DFT results

crystal & symmetry & method & result \\
\hline
Mg$_{2}$BaSb$_{2}$ & P$\bar{3}$m1, #164 & HSE06 hybrid DFT & computed least direct gap 2.14 eV \\
SrO$_{2}$ & C2/c, #15 & HSE06 hybrid DFT & computed least direct gap 5.34 eV; computed band gap with spin-orbit coupling 5.18 eV \\
Mo$_{2}$SnSe$_{5}$ & P2$_{1}$, #4 & r2SCAN+rVV10 & computed least direct gap 0.94 eV \\
TaAuO$_{4}$ & P$\bar{1}$, #2 & r2SCAN meta-GGA & computed least direct gap 1.60 eV \\